DFT results

Formula, Symmetry, Case, Theory, Remark, Result
zinc-blende boron nitride, -, "hydrogen-hydrogen pair (H_i–H_i), charge-state-specific ground-state geometry", HSE06, the pair may not be bound; not checked against measurements, "trap level Et − Ev (+2/0) 1.95 eV; pressure coefficient of the (+2/0) transition level relative to the valence band maximum -2 meV/GPa; shift per unit pressure of the (+2/0) trap depth measured from the conduction band edge, EC − ET 5 meV/GPa"
amorphous In-Ga-Zn oxide (In:Ga:Zn = 1:3:2), -, "O atom (bonded to 3 Ga at 1.87 to 1.89 Å), defect-free, quenched sample 2", r2SCAN, such values missed their lab check; a learned potential made the glass, ¹⁷O quadrupole coupling constant (C_Q) 6.07 MHz; quadrupolar asymmetry 0.04
unpassivated silicon (100) in the p(2×2) tilted-dimer structure, -, "N atom (in C4H13N2Si; bonded to 2 C and Si, and to Si of the surface) of reacted SiH(NMe2)3 (split into C4H13N2Si (on Si) and C2H6N (on Si)), 0.85 nm⁻² coverage", r²SCAN+rVV10, other products may be lower, length of the N–C bond 1.49 Å; length of the N–Si bond 1.95 Å; N(adsorbate)-Si(surface) bond distance 1.93 Å; height z (z = 0 at the top heavy atom of the adsorbate-free surface) 1.2 Å
16-cation-layer free-standing (210) slab of NaCl-type MgO (Fm-3m), -, no adsorbates, r²SCAN+rVV10, this method missed its lab check, "cation layer 7–8 spacing change vs. bulk (layer 1 at surface, avg. of both sides) 0.2 %; cation layer 8–9 spacing change vs. bulk (layer 1 at surface, avg. of both sides) -0.6 %"
Zr2CuGe4, Cmcm, "r2SCAN structure, axes c < a < b", HSE06 + Boltzmann transport with a constant mean free path, not checked against measurements, "transverse orbital magnetoresistance Δρ/ρ at Bλ = 100 T nm (averaged over three axes) 3.4 %; transverse orbital magnetoresistance Δρ/ρ at Bλ = 1000 T nm (averaged over three axes) 75 %; orbital magnetoresistance with field parallel to current (average of three axes, B times mean free path = 100 T nm) 1.7 %; orbital magnetoresistance with field parallel to current (average of three axes, B times mean free path = 1000 T nm) 21 %"
gas-phase reaction ScCl2(SMe) → ScCl2 + SMe, -, -, ωB97M(2)//PBE0-D3(BJ), not checked against measurements, bond dissociation enthalpy at 298 K 352.4 kJ/mol
alpha-quartz SiO2, P3221, "B on Si's site next to interstitial H, charge 0, atom: B with 3 O at 1.37 to 1.38 Å, part of the defect", HSE06 ΔSCF on r²SCAN geometries, "such values missed their lab check, which had only other elements", B 1s core-level shift with respect to B_Si in the -1 charge state 1.61 eV
Mg segregated at the Σ5 (210)[001] symmetric tilt grain boundary in fcc Cu, -, Γ = 1/0.86 atoms/nm², PBEsol, only its sign in r2SCAN was checked against measurements, "Δ(2γ_int) per solute atom in the Rice-Wang model, solute at its most stable site on either fracture surface (negative = embrittling) -0.41 eV"
interstitial H near SiO2-covered polar faces of GaN, -, "interface 1: Ga-face GaN(0001)/SiO2, 5.0 Å into GaN, coordination: 1 N (q = +1), 3 Ga (q = -1)", TASK, one site in one model; shallow levels aren't counted, stable charge state at the VBM of GaN 1 e; equilibrium charge state with EF at the conduction band edge of GaN -1 e
bond-breaking step that turns adsorbed AlH(CH3)2 into adsorbed Al(CH3)2 plus hydrogen adatom on Al/Ir-terminated IrAl(110), -, -, harmonic transition-state theory on RPBE//rev-vdW-DF2, a bond is so stretched that an adsorbate may be little more than its pieces; it probably has a faster way to split, log₁₀ of the forward rate constant kf (s⁻¹) at 200 °C 10.4; log₁₀ of the forward rate constant kf (s⁻¹) at 300 °C 11.0; log₁₀ of the forward rate constant kf (s⁻¹) at 400 °C 11.3
electron-attachment-induced dissociation of gaseous PtBr into Br⁻ and a neutral platinum atom, -, -, r²SCAN-D4//ωB97X-D3(BJ), not checked against measurements; a ground state's spin is unsure, thermodynamic energy threshold E_thr at 0 K -0.34 eV
oxygen vacancy after H addition in the near-interface region of Al2O3 (amorphous) on In2O3(001) (bixbyite), -, "4.7 Å away from interface 1, within the bixbyite In2O3", HISS, one site in one model; shallow levels aren't counted; the passivant doesn't stay bonded at the defect; its depth differs with its charge, thermodynamically stable charge state q at EF = Ev of bixbyite In2O3 3 e; charge state of lowest formation energy with EF at the CBM of In2O3 in the bixbyite structure 1 e